Simulation summary

compound  space group  functional  result
Cu1 O4 Y2  Cmce  r2SCAN+U  gain of the lowest order found, collinear or not, over the try's own 0.0 meV per magnetic atom; gain of a non-collinear order with the crystal held 0.0 meV per magnetic atom; gain of a non-collinear order over the lowest collinear one 0.0 meV per magnetic atom; gain of a non-coplanar order over the lowest flat or collinear one 0.0 meV per magnetic atom; lead of the lowest order, collinear or not, over parallel spins 157 meV per magnetic atom; magnetisation with spins free to turn 0.00 T
Fe6InRh5O18  P-31m  r2SCAN+U  gain of the lowest order found, collinear or not, over the try's own 19.1 meV per magnetic atom; gain of a non-collinear order with the crystal held 21.6 meV per magnetic atom; angle between the nearest spins that lie on no one line 120 °; gain of a non-collinear order over the lowest collinear one 19.1 meV per magnetic atom; gain of a non-coplanar order over the lowest flat or collinear one 0.0 meV per magnetic atom; lead of the lowest order, collinear or not, over parallel spins 267 meV per magnetic atom